{"compound": "amorphous In-Ga-Zn oxide (In:Ga:Zn = 3:1:2)", "system": "O atom (bonded to 4 In; 3.12 Å from the defect) at an O vacancy holding two H (charge 0; as two H on metals; the missing O was bonded to 4 In; nearest metals In at 2.1 Å, In at 2.2 Å, In at 2.5 Å, In at 2.5 Å and Ga at 3.6 Å)", "method": "HSE06 on r2SCAN geometries", "remark": "such values missed their lab check; a learned potential made the glass", "nuclear quadrupole coupling constant C_Q of ¹⁷O [MHz]": -1.68}
{"compound": "amorphous InGaO_x (In/Ga = 1/5)", "system": "O atom (bonded to 1 In and 3 Ga; 3.01 Å from the defect) at interstitial H (charge +1; as a hydroxyl; nearest metals Ga at 2.3 Å, In at 2.6 Å, Ga at 2.7 Å, In at 2.9 Å and In at 2.9 Å)", "method": "r2SCAN meta-GGA", "remark": "such values missed their lab check; a learned potential made the glass", "nuclear quadrupole coupling constant C_Q of ¹⁷O [MHz]": 2.79, "η (EFG)": 0.17}
{"compound": "non-crystalline In–Ga–Zn oxide with [In]:[Ga]:[Zn] = 4:1:1", "system": "O atom (bonded to 4 In; 3.30 Å from the defect) at interstitial H (charge -1; as a hydroxyl; nearest metals Ga at 2.4 Å, In at 2.7 Å, In at 2.7 Å, In at 2.9 Å and In at 3.1 Å)", "method": "LAK on r2SCAN geometries", "remark": "such values missed their lab check; a learned potential made the glass; metals trap two of the electrons, and in HSE06 such forms are almost never as stable as charge +1; includes a lasting rearrangement of the glass", "nuclear quadrupole coupling constant C_Q of ¹⁷O [MHz]": -1.69}
{"compound": "amorphous GaZnO_x (Ga/Zn = 1/1)", "system": "O atom (bonded to 2 Ga and 2 Zn at 1.85 to 2.15 Å) (the lower in coupling of 2 such), undefected host, quenched structure no. 3", "method": "r2SCAN with semicore states", "remark": "such values missed their lab check; a learned potential made the glass", "nuclear quadrupole coupling constant C_Q of ¹⁷O [MHz]": -2.75}
{"compound": "amorphous GaZnO_x (Ga/Zn = 2/1)", "system": "O atom (bonded to 2 Ga and 1 Zn; 3.52 Å from the defect) at interstitial H (charge -1; as a hydroxyl; nearest metals Ga at 2.4 Å, Ga at 2.6 Å, Ga at 2.9 Å, Zn at 3.0 Å and Ga at 3.1 Å)", "method": "HSE06 on r2SCAN geometries", "remark": "such values missed their lab check; a learned potential made the glass; metals trap two of the electrons", "nuclear quadrupole coupling constant C_Q of ¹⁷O [MHz]": 4.88}
{"compound": "amorphous In-Ga oxide (In:Ga = 1:2)", "system": "O atom (bonded to 3 Ga; to 1 In and 3 Ga without the defect; 3.55 Å from the defect) at an O vacancy (charge +2; the missing O was bonded to 1 In and 2 Ga; nearest metals Ga at 2.1 Å, Ga at 2.2 Å, In at 2.9 Å, In at 3.3 Å and Ga at 3.4 Å)", "method": "LAK on r2SCAN geometries", "remark": "such values missed their lab check; a learned potential made the glass", "nuclear quadrupole coupling constant C_Q of ¹⁷O [MHz]": 5.24}
{"compound": "amorphous In-Ga-Zn oxide (In:Ga:Zn = 1:4:1)", "system": "O atom (bonded to 3 Ga; 3.33 Å from the defect) at interstitial H (charge -1; as a hydroxyl; nearest metals Zn at 2.4 Å, Ga at 2.4 Å, Ga at 2.4 Å, Ga at 2.5 Å and Ga at 2.7 Å)", "method": "LAK on r2SCAN geometries", "remark": "such values missed their lab check; a learned potential made the glass; metals trap two of the electrons, and in HSE06 such forms are almost never as stable as charge +1; includes a lasting rearrangement of the glass", "nuclear quadrupole coupling constant C_Q of ¹⁷O [MHz]": 4.89}
{"compound": "amorphous InGaZnO4 (cooled at 270 K/ps)", "system": "O atom (neighbours Ga at 1.84 Å (which has 4 O), Zn at 1.99 Å (4 O), Zn at 2.04 Å (4 O); 1.84 Å from the defect) at an O vacancy with one H 4.0 Å away (charge +1; as H on metal; the missing O was bonded to 1 In and 2 Zn; the metals nearest to the vacant site are Zn at 1.8 Å, In at 2.2 Å, Zn at 2.3 Å, In at 2.8 Å and Ga at 3.1 Å)", "method": "LAK on r2SCAN geometries", "remark": "such values missed their lab check; a learned potential made the glass; includes a lasting rearrangement of the glass; the sign means little, as η is near 1", "nuclear quadrupole coupling constant C_Q of ¹⁷O [MHz]": 2.62, "η (EFG)": 0.91}
{"compound": "amorphous GaZnO_x (Ga/Zn = 1/5)", "system": "O atom (bonded to 4 Zn at 1.89 to 2.18 Å), undefected host, quenched structure no. 4", "method": "r2SCAN with semicore states", "remark": "such values missed their lab check; a learned potential made the glass", "nuclear quadrupole coupling constant C_Q of ¹⁷O [MHz]": 2.40}
{"compound": "amorphous InZnO_x (In/Zn = 1/1)", "system": "O atom (bonded to 3 In and 1 Zn at 2.15 to 2.20 Å), undefected host, quenched structure no. 6", "method": "LAK on r2SCAN geometries", "remark": "such values missed their lab check; a learned potential made the glass; the sign means little, as η is near 1", "nuclear quadrupole coupling constant C_Q of ¹⁷O [MHz]": -3.40}
{"compound": "non-crystalline In–Ga–Zn oxide with [In]:[Ga]:[Zn] = 5:1:3", "system": "O atom (bonded to 4 In at 2.10 to 2.42 Å), undefected host, quenched structure no. 5", "method": "r2SCAN with semicore states", "remark": "such values missed their lab check; a learned potential made the glass", "nuclear quadrupole coupling constant C_Q of ¹⁷O [MHz]": 0.92}
{"compound": "non-crystalline In–Ga–Zn oxide with [In]:[Ga]:[Zn] = 4:2:3", "system": "O atom (bonded to 2 Ga and 1 Zn; 3.34 Å from the defect) at an O vacancy (charge 0; the missing O was bonded to 1 In, 1 Ga and 1 Zn; nearest metals Ga at 1.7 Å, Zn at 1.9 Å, In at 2.4 Å, Zn at 3.0 Å and Zn at 3.5 Å)", "method": "r2SCAN meta-GGA", "remark": "such values missed their lab check; a learned potential made the glass", "nuclear quadrupole coupling constant C_Q of ¹⁷O [MHz]": 4.58, "η (EFG)": 0.35}
{"compound": "amorphous GaZnO_x (Ga/Zn = 1/2)", "system": "O atom (bonded to 1 Ga and 3 Zn; 3.96 Å from the defect) at interstitial H (charge +1; as a hydroxyl; nearest metals Ga at 2.4 Å, Zn at 2.4 Å, Zn at 2.5 Å, Zn at 2.9 Å and Zn at 3.0 Å)", "method": "HSE06 on r2SCAN geometries", "remark": "such values missed their lab check; a learned potential made the glass; includes a lasting rearrangement of the glass; the sign means little, as η is near 1", "nuclear quadrupole coupling constant C_Q of ¹⁷O [MHz]": 2.76}
{"compound": "amorphous In-Zn oxide (In:Zn = 1:5)", "system": "O atom (bonded to 1 In and 3 Zn; 3.64 Å from the defect) at an O vacancy (charge 0; the missing O was bonded to 1 In and 3 Zn; nearest metals Zn at 1.5 Å, Zn at 2.0 Å, Zn at 2.4 Å, In at 2.5 Å and Zn at 3.1 Å)", "method": "HSE06 on r2SCAN geometries", "remark": "such values missed their lab check; a learned potential made the glass", "nuclear quadrupole coupling constant C_Q of ¹⁷O [MHz]": -2.75}
{"compound": "non-crystalline In–Ga–Zn oxide with [In]:[Ga]:[Zn] = 2:3:1", "system": "O atom (bonded to 2 In and 1 Ga; 3.00 Å from the defect) at an O vacancy holding one H (charge +1; as H on metal; the missing O was bonded to 3 In; nearest metals In at 2.0 Å, In at 2.1 Å, In at 2.4 Å, Ga at 3.1 Å and Zn at 3.3 Å)", "method": "r2SCAN meta-GGA", "remark": "such values missed their lab check; a learned potential made the glass", "nuclear quadrupole coupling constant C_Q of ¹⁷O [MHz]": 6.37, "η (EFG)": 0.17}
{"compound": "a-Ga2O3", "system": "O atom (bonded to 3 Ga; 2.67 Å from the defect) (the lower in coupling of 2 such) at an O vacancy holding two H (charge 0; as two H on metals; the missing O was bonded to 3 Ga; nearest metals Ga at 1.8 Å, Ga at 1.9 Å, Ga at 2.0 Å, Ga at 2.8 Å and Ga at 3.2 Å)", "method": "HSE06 on r2SCAN geometries", "remark": "such values missed their lab check; a learned potential made the glass", "nuclear quadrupole coupling constant C_Q of ¹⁷O [MHz]": 5.00}
{"compound": "amorphous Ga-Zn oxide (Ga:Zn = 5:1)", "system": "O atom (bonded to 2 Ga and 1 Zn at 1.83 to 2.01 Å), defect-free, quenched sample 7", "method": "LAK on r2SCAN geometries", "remark": "such values missed their lab check; a learned potential made the glass", "nuclear quadrupole coupling constant C_Q of ¹⁷O [MHz]": 6.04}
{"compound": "amorphous InZnO_x (In/Zn = 1/2)", "system": "O atom (bonded to 4 Zn; 2.99 Å from the defect) at an O vacancy with one H 2.5 Å away (charge -1; as H on metal; the missing O was bonded to 1 In and 3 Zn; the metals nearest to the vacant site are In at 1.6 Å, Zn at 1.8 Å, Zn at 1.8 Å, Zn at 2.1 Å and In at 3.4 Å)", "method": "LAK on r2SCAN geometries", "remark": "such values missed their lab check; a learned potential made the glass; it may ionize in a larger cell; metals trap two of the electrons, and in HSE06 such forms are almost never as stable as charge +1", "nuclear quadrupole coupling constant C_Q of ¹⁷O [MHz]": 1.48}
{"compound": "amorphous InGaO_x (In/Ga = 2/1)", "system": "O atom (neighbours In at 2.03 Å (which has 6 O), In at 2.07 Å (5 O), In at 2.15 Å (6 O); 2.72 Å from the defect) at an O vacancy holding one H (charge +1; as H on metal; the missing O was bonded to 2 In and 2 Ga; nearest metals Ga at 1.8 Å, Ga at 2.6 Å, In at 2.7 Å, Ga at 3.5 Å and Ga at 3.5 Å)", "method": "HSE06 on r2SCAN geometries", "remark": "such values missed their lab check; a learned potential made the glass; includes a lasting rearrangement of the glass", "nuclear quadrupole coupling constant C_Q of ¹⁷O [MHz]": 6.09, "η (EFG)": 0.41}
{"compound": "non-crystalline In–Ga–Zn oxide with [In]:[Ga]:[Zn] = 1:2:1", "system": "O atom (bonded to 3 In and 1 Ga; 3.51 Å from the defect) at interstitial H (charge -1; as a hydroxyl; nearest metals Zn at 2.5 Å, Ga at 2.5 Å, Ga at 2.6 Å, Zn at 2.9 Å and Ga at 3.1 Å)", "method": "r2SCAN meta-GGA", "remark": "such values missed their lab check; a learned potential made the glass; it may ionize in a larger cell; metals trap two of the electrons, and in HSE06 such forms are almost never as stable as charge +1; includes a lasting rearrangement of the glass", "nuclear quadrupole coupling constant C_Q of ¹⁷O [MHz]": 3.34, "η (EFG)": 0.20}
{"compound": "non-crystalline In–Ga–Zn oxide with [In]:[Ga]:[Zn] = 3:2:1", "system": "O atom (bonded to 2 In, 1 Ga and 1 Zn; 3.06 Å from the defect) at an O vacancy holding one H (charge -1; as H on metal; the missing O was bonded to 2 In and 2 Ga; nearest metals Ga at 1.6 Å, Ga at 1.7 Å, In at 2.5 Å, In at 2.9 Å and In at 3.5 Å)", "method": "HSE06 on r2SCAN geometries", "remark": "such values missed their lab check; a learned potential made the glass; metals trap two of the electrons, and in HSE06 such forms are almost never as stable as charge +1; includes a lasting rearrangement of the glass", "nuclear quadrupole coupling constant C_Q of ¹⁷O [MHz]": -2.71}
{"compound": "amorphous InGaO_x (In/Ga = 3/1)", "system": "O atom (bonded to 3 In and 1 Ga; 3.71 Å from the defect) at interstitial H (charge -1; as a hydroxyl; nearest metals In at 2.6 Å, In at 2.6 Å, In at 3.0 Å, In at 3.0 Å and Ga at 3.2 Å)", "method": "HSE06 on r2SCAN geometries", "remark": "such values missed their lab check; a learned potential made the glass; it may ionize in a larger cell; metals trap two of the electrons, and in HSE06 such forms are almost never as stable as charge +1; includes a lasting rearrangement of the glass", "nuclear quadrupole coupling constant C_Q of ¹⁷O [MHz]": 1.50}
{"compound": "non-crystalline In–Ga–Zn oxide with [In]:[Ga]:[Zn] = 1:3:2", "system": "O atom (bonded to 1 In, 1 Ga and 1 Zn; 3.08 Å from the defect) at interstitial H (charge -1; as a hydroxyl; nearest metals Zn at 2.4 Å, Zn at 2.4 Å, Zn at 2.4 Å, Ga at 2.6 Å and In at 2.7 Å)", "method": "r2SCAN meta-GGA", "remark": "such values missed their lab check; a learned potential made the glass; metals trap two of the electrons, and in HSE06 such forms are almost never as stable as charge +1; includes a lasting rearrangement of the glass", "nuclear quadrupole coupling constant C_Q of ¹⁷O [MHz]": 4.43, "η (EFG)": 0.69}
{"compound": "non-crystalline In–Ga–Zn oxide with [In]:[Ga]:[Zn] = 1:3:6", "system": "O atom (bonded to 2 Ga and 1 Zn at 1.86 to 1.90 Å), undefected host, quenched structure no. 5", "method": "r2SCAN with semicore states", "remark": "such values missed their lab check; a learned potential made the glass", "nuclear quadrupole coupling constant C_Q of ¹⁷O [MHz]": 4.83}